According to r2SCAN shifted to the HSE06 gap, monoclinic BaGa2Si2O8 (P21/c, #14) has a threshold energy for direct absorption of 1 per micrometer of 6.81 eV, a theoretical blueshift of the absorption onset from the bandgap of 0.74 eV, a threshold energy for direct absorption of 10 per micrometer of 7.34 eV, a direct absorption coefficient at 589 nm of 0.00 per μm and an ideal solar cell efficiency for a 0.5 μm thick absorber with direct absorption only of 0.0 %.

According to r2SCAN shifted to the HSE06 gap, orthorhombic TlNpTaO6 (thallium neptunium tantalum oxide) (Imma, #74) has a threshold energy for direct absorption of 1 per micrometer of 3.98 eV, a theoretical blueshift of the absorption onset from the bandgap of 0.64 eV, a threshold energy for direct absorption of 10 per micrometer of 4.14 eV, a direct absorption coefficient at 589 nm of 0.00 per μm and an ideal solar cell efficiency for a 0.5 μm thick absorber with direct absorption only of 0.1 %.

According to r2SCAN shifted to the HSE06 gap, LiAlOS (Pmc21) has a threshold energy for direct absorption of 1 per micrometer of 5.94 eV, a theoretical blueshift of the absorption onset from the bandgap of 0.80 eV, a threshold energy for direct absorption of 10 per micrometer of 6.26 eV, a direct absorption coefficient at 589 nm of 0.00 per μm and an ideal solar cell efficiency for a 0.5 μm thick absorber with direct absorption only of 0.0 %.

According to r2SCAN+U+rVV10 shifted to the HSE06 gap, monoclinic Mn5VCl12 (manganese vanadium chloride) (C2/m, #12) has a threshold energy for direct absorption of 1 per micrometer of 4.12 eV, a theoretical blueshift of the absorption onset from the bandgap of 0.52 eV, a threshold energy for direct absorption of 10 per micrometer of 6.58 eV, a direct absorption coefficient at 589 nm of 0.00 per μm and an ideal solar cell efficiency for a 0.5 μm thick absorber with direct absorption only of 0.0 %.

According to r2SCAN+rVV10 shifted to the HSE06 gap, orthorhombic C12H8Cl2CoN4 (Fdd2, #43) has a threshold energy for direct absorption of 1 per micrometer of 3.58 eV, a theoretical blueshift of the absorption onset from the bandgap of 0.25 eV, a threshold energy for direct absorption of 10 per micrometer of 5.40 eV, a direct absorption coefficient at 589 nm of 0.00 per μm and an ideal solar cell efficiency for a 0.5 μm thick absorber with direct absorption only of 0.9 %.

At the r2SCAN+U shifted to the HSE06 gap level, triclinic ZnMnP2O7 (P-1, #2) shows a threshold energy for direct absorption of 1 per micrometer of 6.22 eV, a theoretical blueshift of the absorption onset from the bandgap of 1.19 eV, a threshold energy for direct absorption of 10 per micrometer of 7.77 eV, a direct absorption coefficient at 589 nm of 0.00 per μm and an ideal solar cell efficiency for a 0.5 μm thick absorber with direct absorption only of 0.0 %.

At the r2SCAN shifted to the HSE06 gap level, Sr2Sc2O5 (P4/mmm) shows a threshold energy for direct absorption of 1 per micrometer of 4.81 eV, a theoretical blueshift of the absorption onset from the bandgap of 1.31 eV, a threshold energy for direct absorption of 10 per micrometer of 5.81 eV, a direct absorption coefficient at 589 nm of 0.00 per μm and an ideal solar cell efficiency for a 0.5 μm thick absorber with direct absorption only of 0.0 %.

According to r2SCAN shifted to the HSE06 gap, orthorhombic TlTaV2O8 (thallium tantalum vanadium oxide) (Pnma, #62) has a threshold energy for direct absorption of 1 per micrometer of 4.04 eV, a theoretical blueshift of the absorption onset from the bandgap of 0.09 eV, a threshold energy for direct absorption of 10 per micrometer of 4.28 eV, a direct absorption coefficient at 589 nm of 0.00 per μm and an ideal solar cell efficiency for a 0.5 μm thick absorber with direct absorption only of 0.0 %.